First-principles data

Formula, System, Method, Remark, Result
Si44O66 model of amorphous SiOₓ with x = 1.5, "one NH3 molecule, at one cell's bottleneck, in a ring of 7 Si and 5 O atoms, centred 1.57 Å from the nearest atom of the undisturbed glass, closest contact H to O 1.80 Å", transition-state theory on r2SCAN+rVV10, "not checked against measurements; the glass is a bond-switching model; for the intact gas, which may also react with the glass; a lower path may be missing; uncertain by an order of magnitude or more; a real film may be far more permeable", log10 of that cell's dilute-gas permeability in mol/(m s Pa) at 200 °C -26.7; log10 of that cell's dilute-gas permeability in mol/(m s Pa) at 400 °C -23.6; log10 of that cell's dilute-gas permeability in mol/(m s Pa) at 900 °C -20.3
amorphous CaMgSi2O6, one H2O molecule, transition-state theory on rev-vdW-DF2 on r2SCAN+rVV10 geometries, "not checked against measurements; a learned potential made the glass; for the intact gas, which may also react with the glass; uncertain by an order of magnitude or more; a real film may be far more permeable; in some cells the gas reacts beyond the saddle, or a lower path may be missing, or one of the path's saddles is unconfirmed, so the barrier may be too low", "log₁₀[P/(mol m⁻¹ s⁻¹ Pa⁻¹)] for the dilute gas at 200 °C, 5-cell median -22.8; log₁₀[P/(mol m⁻¹ s⁻¹ Pa⁻¹)] for the dilute gas at 400 °C, 5-cell median -20.9; log₁₀[P/(mol m⁻¹ s⁻¹ Pa⁻¹)] for the dilute gas at 900 °C, 5-cell median -18.8"
amorphous LaAlO3, one Kr atom, transition-state theory on rev-vdW-DF2 on r2SCAN+rVV10 geometries, "not checked against measurements; a learned potential made the glass; uncertain by an order of magnitude or more; a real film may be far more permeable; in some cells a lower path may be missing, or what the saddle joins is unconfirmed, or the barrier is only a lower bound for its path", "log₁₀[P/(mol m⁻¹ s⁻¹ Pa⁻¹)] for the dilute gas at 25 °C, 5-cell median -87.2; log₁₀[P/(mol m⁻¹ s⁻¹ Pa⁻¹)] for the dilute gas at 200 °C, 5-cell median -60.4; log₁₀[P/(mol m⁻¹ s⁻¹ Pa⁻¹)] for the dilute gas at 400 °C, 5-cell median -46.8"
amorphous MgAl2O4, one H2O molecule, transition-state theory on r2SCAN+rVV10, "not checked against measurements; a learned potential made the glass; for the intact gas, which may also react with the glass; may be too low, as a cell with no path isn't counted; uncertain by an order of magnitude or more; a real film may be far more permeable; in some cells the gas reacts beyond the saddle", "log₁₀[P/(mol m⁻¹ s⁻¹ Pa⁻¹)] for the dilute gas at 25 °C, 2-cell median -54.4; log₁₀[P/(mol m⁻¹ s⁻¹ Pa⁻¹)] for the dilute gas at 200 °C, 2-cell median -40.4; log₁₀[P/(mol m⁻¹ s⁻¹ Pa⁻¹)] for the dilute gas at 400 °C, 2-cell median -33.3"
a-GeSe, one Ar atom, transition-state theory on r2SCAN on r2SCAN+rVV10 geometries, "not checked against measurements; a learned potential made the glass; uncertain by an order of magnitude or more; a real film may be far more permeable; in some cells the top is approximate, as no saddle converged, or what the saddle joins is unconfirmed, or the barrier is only a lower bound for its path, or a lower path may be missing", "log₁₀[P/(mol m⁻¹ s⁻¹ Pa⁻¹)] for the dilute gas at 25 °C, 5-cell median -44.1; log₁₀[P/(mol m⁻¹ s⁻¹ Pa⁻¹)] for the dilute gas at 200 °C, 5-cell median -32.9; log₁₀[P/(mol m⁻¹ s⁻¹ Pa⁻¹)] for the dilute gas at 400 °C, 5-cell median -27.2"
Si40O70 model of amorphous SiOₓ with x = 1.75, "one triplet O2 molecule, at one cell's bottleneck, in a ring of 7 Si and 6 O atoms, centred 2.34 Å from the nearest atom of the undisturbed glass, closest contact O to O 2.63 Å", transition-state theory on r2SCAN+rVV10, not checked against measurements; the glass is a bond-switching model; the search can miss sites where the gas takes an electron or reacts; uncertain by an order of magnitude or more; a real film may be far more permeable, log10 of that cell's dilute-gas permeability in mol/(m s Pa) at 200 °C -17.8; log10 of that cell's dilute-gas permeability in mol/(m s Pa) at 400 °C -16.9; log10 of that cell's dilute-gas permeability in mol/(m s Pa) at 900 °C -15.9
"BSG (Si30B8O72, B:Si = 4:15)", "one NH3 molecule, at one cell's bottleneck, in a ring of 7 Si, 1 B and 8 O atoms, centred 1.77 Å from the nearest atom of the undisturbed glass, closest contact H to O 2.14 Å", transition-state theory on r2SCAN+rVV10, not checked against measurements; the glass is a bond-switching model; a lower path may be missing; uncertain by an order of magnitude or more; a real film may be far more permeable, log10 of that cell's dilute-gas permeability in mol/(m s Pa) at 200 °C -20.2; log10 of that cell's dilute-gas permeability in mol/(m s Pa) at 400 °C -18.7; log10 of that cell's dilute-gas permeability in mol/(m s Pa) at 900 °C -17.0